Simulation summary

Y3AlO6 [Cmc21] was studied in r²SCAN0, where its calculated band gap equals 7.25 eV. NbAl3 [Pm-3m] was studied in r²SCAN, where its rms electron velocity at the Fermi level equals 6.29 10⁵ m/s, its plasma frequency for light polarized along a equals 5.74 eV, its intraband plasma frequency for b-axis polarisation equals 5.74 eV and its c-axis plasma frequency equals 5.74 eV.